First-principles data

## SrBi3CuS6 in Pmc21
r2SCAN results
rms displacement of Sr along the a axis at 298 K: 0.091 Å
rms vibrational amplitude of Sr in the b direction at 298 K: 0.120 Å
rms thermal displacement of Sr atoms parallel to c at 298 K: 0.112 Å
rms displacement of Bi along the a axis at 298 K: 0.111 Å
rms vibrational amplitude of Bi in the b direction at 298 K: 0.138 Å
rms thermal displacement of Bi atoms parallel to c at 298 K: 0.124 Å